Simulation summary

[DFT-HSE06] SnMoO4 (I41md) (remark: not the ground state): formation energy = -1.7 eV/atom